{"formula": "Be2CrCo", "sg": "Fm-3m", "xc": "DFT-PBEsol", "heat of formation [eV per atom]": -0.1}
{"formula": "orthorhombic Ti3SrBa2O9", "sg": "Cmmm", "xc": "DFT-PBEsol", "heat of formation [eV per atom]": -3.2}